DFT-LDA run on CuCdS2 [P-4m2] finished: lowest zone-centre optic mode frequency (negative when imaginary) = 71.46 1/cm
DFT-LDA run on Ti2GeSi3 [C2] finished: atomic volume = 14.0 Å³/atom
MACE-MPA-0 (machine-learned potential) run on IrHf2NbO8 [Cmm2, No. 35] finished: bulk modulus B = 214 GPa
DFT-LDA run on Mg2AsBr [P3m1, No. 156] finished: atomic volume = 25.4 Å³/atom